{"formula": "Al2MgGeO6", "sg": "R3, No. 146", "xc": "HSE06", "computed band-gap energy [eV]": 6.41}
{"formula": "Al4InZnAs5Te", "sg": "Pmn2_1, No. 31", "xc": "HSE06", "computed band-gap energy [eV]": 1.99}
{"formula": "Co8OsO32S7", "sg": "Pm, No. 6", "xc": "HSE06", "computed band-gap energy [eV]": 2.73}
{"formula": "Al2CuLiS4", "sg": "P2_1, No. 4", "xc": "DD-RSH-CAM with spin-orbit coupling", "computed band-gap energy [eV]": 4.92}
{"formula": "Hf2Sc2CaN5", "sg": "C2/m, No. 12", "xc": "r2SCAN", "computed band-gap energy [eV]": 0.00}
{"formula": "Ni9Cu3Ge4P2", "sg": "P-62m", "xc": "r2SCAN", "computed band-gap energy [eV]": 0.00}
{"formula": "V2Ni2AgNaO8", "sg": "P-1, No. 2", "xc": "r²SCAN+U+rVV10", "computed band-gap energy [eV]": 2.76}
{"formula": "Sr2BN2Br", "sg": "R-3m, No. 166", "xc": "HSE06", "computed band-gap energy [eV]": 3.53}
{"formula": "Ca9H18TeO17", "sg": "R3m, No. 160", "xc": "HSE06", "computed band-gap energy [eV]": 4.40}
{"formula": "VAg2RbO4", "sg": "I-42m, No. 121", "xc": "r²SCAN+rVV10", "computed band-gap energy [eV]": 1.68}
{"formula": "Zn2GeO4", "sg": "I-42d", "measured": "Zn2GeO4 (R-3): band gap = 4.68 eV", "xc": "HSEsol", "computed band-gap energy [eV]": 3.87}
{"formula": "Al2MgTe4", "sg": "I-4, No. 82", "xc": "HSE06", "computed band-gap energy [eV]": 2.94}
{"formula": "MgNiInTaO6", "sg": "R3", "xc": "r2SCAN", "computed band-gap energy [eV]": 3.15}
{"formula": "BaCaSi", "sg": "Pnma", "xc": "HSE06", "computed band-gap energy [eV]": 0.64}
{"formula": "NaSi6N4", "sg": "P1", "xc": "r2SCAN", "computed band-gap energy [eV]": 0.80}
{"formula": "PbCa3Se4", "sg": "P2/c, No. 13", "xc": "G0W0 with spin-orbit coupling", "computed band-gap energy [eV]": 3.34}